First-principles data

Calculations on CaGaO(BO3) in Ccc2, #37 (T/K = 300) with r2SCAN yield a frequency below which heat is carried in 100 nm grains (50%) of 59 cm-1 and a frequency below which heat is carried in 100 nm grains (90%) of 196 cm-1. With r2SCAN+rVV10, we obtain for CsCeCdSe3 in Cmcm (at 300 K) a frequency below which heat is carried in 100 nm grains (50%) of 44 cm-1 and a frequency below which heat is carried in 100 nm grains (90%) of 132 cm-1. With r2SCAN, we obtain for Cu2ZnSiSe3S in Cm, #8 (T/K = 600) a frequency below which heat is carried in 100 nm grains (50%) of 41 cm-1 and a frequency below which heat is carried in 100 nm grains (90%) of 83 cm-1. With r2SCAN, we obtain for Gd5As2O10I in C2/m, #12 (T/K = 600) a frequency below which heat is carried in 100 nm grains (50%) of 66 cm-1 and a frequency below which heat is carried in 100 nm grains (90%) of 466 cm-1. With r2SCAN, we obtain for Cu3(AsO4)2 in P-1 (at 300 K) a frequency below which heat is carried in 100 nm grains (50%) of 82 cm-1 and a frequency below which heat is carried in 100 nm grains (90%) of 211 cm-1. Calculations on LaHfTaO6 in P-31c (at 300 K) with r2SCAN yield a frequency below which heat is carried in 100 nm grains (50%) of 61 cm-1 and a frequency below which heat is carried in 100 nm grains (90%) of 222 cm-1. With r2SCAN+rVV10, we obtain for TeO3 in C2/m, #12 (T/K = 600) a frequency below which heat is carried in 100 nm grains (50%) of 91 cm-1 and a frequency below which heat is carried in 100 nm grains (90%) of 279 cm-1. With r2SCAN, we obtain for TbS2 in P2_1/c, #14 (T/K = 300) a frequency below which heat is carried in 100 nm grains (50%) of 66 cm-1 and a frequency below which heat is carried in 100 nm grains (90%) of 160 cm-1. With r2SCAN, we obtain for ErAsTe in Pnma (at 600 K) a frequency below which heat is carried in 100 nm grains (50%) of 60 cm-1 and a frequency below which heat is carried in 100 nm grains (90%) of 118 cm-1. Calculations on MgGaAlS4 in I-4 (at 600 K) with r2SCAN yield a frequency below which heat is carried in 100 nm grains (50%) of 67 cm-1 and a frequency below which heat is carried in 100 nm grains (90%) of 137 cm-1. With r2SCAN, we obtain for Tm2O2(CN2) in P-3m1 (at 600 K) a frequency below which heat is carried in 100 nm grains (50%) of 87 cm-1 and a frequency below which heat is carried in 100 nm grains (90%) of 195 cm-1. Calculations on fergusonite DyNbO4 (T/K = 600) with r2SCAN yield a frequency below which heat is carried in 100 nm grains (50%) of 83 cm-1 and a frequency below which heat is carried in 100 nm grains (90%) of 409 cm-1. Calculations on Al11O15N in P1 (at 600 K) with r2SCAN yield a frequency below which heat is carried in 100 nm grains (50%) of 135 cm-1 and a frequency below which heat is carried in 100 nm grains (90%) of 323 cm-1. Calculations on La3BeCrS7 in P6_3, #173 (T/K = 300) with r2SCAN yield a frequency below which heat is carried in 100 nm grains (50%) of 47 cm-1 and a frequency below which heat is carried in 100 nm grains (90%) of 171 cm-1. With r2SCAN+U, we obtain for BaCr2O4 in Pmmn, #59 (T/K = 300) a frequency below which heat is carried in 100 nm grains (50%) of 176 cm-1 and a frequency below which heat is carried in 100 nm grains (90%) of 295 cm-1. With r2SCAN, we obtain for CsNaHfO3 in Cmcm, #63 (T/K = 300) a frequency below which heat is carried in 100 nm grains (50%) of 55 cm-1 and a frequency below which heat is carried in 100 nm grains (90%) of 431 cm-1.